r²SCAN+U gives orthorhombic ZnVO$_3$ (space group Pnma) an electron density-of-states effective mass of 2.3 m₀, an effective density of states in the conduction band at room temperature of 8.8e+19 cm⁻³, an energy offset of the next same-spin conduction band of 0.55 eV, a hole eff. mass of 3.3 m₀, a hole density-of-states effective mass of 5.0 m₀ and a 300 K effective density of valence-band states N$_V$ of 2.8e+20 cm⁻³.

DFT-r2SCAN predicts that CaZr(AsO4)2 (space group I-4m2) has an electron density-of-states effective mass of 1.1 m₀, an effective density of states in the conduction band at room temperature of 3e+19 cm⁻³, an energy difference between the first and second conduction bands of 0.55 eV, a hole eff. mass of 3.4 m₀, a hole density-of-states effective mass of 5.1 m₀ and a 300 K effective density of valence-band states N$_V$ of 2.9e+20 cm⁻³.

r²SCAN+rVV10 gives monoclinic C$_9$H$_{15}$NO$_7$ (space group Cc) an electron density-of-states effective mass of 3.4 m₀, an effective density of states in the conduction band at room temperature of 1.6e+20 cm⁻³, an energy difference between the first and second conduction bands of 0.12 eV, a hole eff. mass of 7.4 m₀, a hole density-of-states effective mass of 10 m₀ and a 300 K effective density of valence-band states N$_V$ of 8.4e+20 cm⁻³.

r²SCAN+rVV10 predicts that trigonal AlSiAsS (space group P3m1) has an electron density-of-states effective mass of 1.4 m₀, an effective density of states in the conduction band at room temperature of 4.2e+19 cm⁻³, an energy difference between the first and second conduction bands of 0.62 eV, a hole eff. mass of 0.55 m₀, a hole density-of-states effective mass of 1.3 m₀ and a 300 K effective density of valence-band states N$_V$ of 3.7e+19 cm⁻³.

DFT-r2SCAN gives monoclinic Gd$_2$HgO$_4$ (space group C2/m) an electron density-of-states effective mass of 1.4 m₀, an effective density of states in the conduction band at room temperature of 4.1e+19 cm⁻³, an energy offset of the next same-spin conduction band of 0.24 eV, a hole eff. mass of 5.6 m₀, a hole density-of-states effective mass of 14 m₀ and a 300 K effective density of valence-band states N$_V$ of 1.2e+21 cm⁻³.

r²SCAN+U predicts that trigonal ZnMnIrO$_6$ (space group P$\bar{3}$1c) has an electron density-of-states effective mass of 4.2 m₀, an effective density of states in the conduction band at room temperature of 2.2e+20 cm⁻³, an energy offset of the next same-spin conduction band of 0.00 eV, a hole eff. mass of 3.7 m₀, a hole density-of-states effective mass of 5.6 m₀ and a 300 K effective density of valence-band states N$_V$ of 3.3e+20 cm⁻³.

r²SCAN+rVV10 gives C14H36Cd2Cl8N6 (space group P-1) an electron density-of-states effective mass of 2.0 m₀, an effective density of states in the conduction band at room temperature of 7.3e+19 cm⁻³, an energy difference between the first and second conduction bands of 0.29 eV, a hole eff. mass of 11 m₀, a hole density-of-states effective mass of 8.5 m₀ and a 300 K effective density of valence-band states N$_V$ of 6.3e+20 cm⁻³.

DFT-r2SCAN gives Na2PbO3 (space group C2/m) an electron density-of-states effective mass of 0.34 m₀, an effective density of states in the conduction band at room temperature of 4.9e+18 cm⁻³, an energy difference between the first and second conduction bands of 2.62 eV, a hole eff. mass of 6.1 m₀, a hole density-of-states effective mass of 14 m₀ and a 300 K effective density of valence-band states N$_V$ of 1.3e+21 cm⁻³.

r²SCAN+rVV10 predicts that orthorhombic K$_2$CuAs (space group Cmcm) has an electron density-of-states effective mass of 0.50 m₀, an effective density of states in the conduction band at room temperature of 8.9e+18 cm⁻³, an energy difference between the first and second conduction bands of 0.22 eV, a hole eff. mass of 2.8 m₀, a hole density-of-states effective mass of 2.5 m₀ and a 300 K effective density of valence-band states N$_V$ of 1e+20 cm⁻³.

r²SCAN+U predicts that monoclinic V$_2$Sb(PO$_4$)$_3$ (space group C2/c) has an electron density-of-states effective mass of 7.7 m₀, an effective density of states in the conduction band at room temperature of 5.3e+20 cm⁻³, an energy offset of the next same-spin conduction band of 0.00 eV, a hole eff. mass of 8.6 m₀, a hole density-of-states effective mass of 6.3 m₀ and a 300 K effective density of valence-band states N$_V$ of 4e+20 cm⁻³.

r²SCAN+U predicts that monoclinic BaAgFeF$_7$ (space group Cc) has an electron density-of-states effective mass of 19 m₀, an effective density of states in the conduction band at room temperature of 2e+21 cm⁻³, an energy offset of the next same-spin conduction band of 0.00 eV, a hole density-of-states effective mass of 22 m₀, a 300 K effective density of valence-band states N$_V$ of 2.6e+21 cm⁻³ and an E(VB) − E(VB−1) in the spin channel of the valence-band maximum of 0.00 eV.

r²SCAN+rVV10 gives Cs4HTeBr (space group I4mm) an electron density-of-states effective mass of 0.44 m₀, an effective density of states in the conduction band at room temperature of 7.3e+18 cm⁻³, an energy difference between the first and second conduction bands of 0.55 eV, a hole eff. mass of 2.7 m₀, a hole density-of-states effective mass of 6.3 m₀ and a 300 K effective density of valence-band states N$_V$ of 3.9e+20 cm⁻³.